Computed values

Within r2SCAN, the orthorhombic Mo1 Si1 Zr1 (010) surface in Pnma, no. 62 (slab thickness = 7.0 Å) is found to have a DOS near EF (about ±0.2 eV) of 0.557 states/eV per atom.
Ga4NP2Sb in P3m1 was studied in r²SCAN+D3(BJ)-ATM, where its mean atomic volume equals 19.6 Å^3/atom.
Within PBEsol, the orthorhombic Au5 Ca6 Pd1 (010) surface in Cmmm, no. 65 (slab thickness = 22.6 Å) is found to have a surface energy γ of 0.73 J/m².
Within OFR2, Ag substituting for Rh in La5Rh2Au in Fmmm (1 in 8) (remark: doubtful: it includes the strain energy of another functional's geometry) is found to have an energy of substitution of 1.31 eV.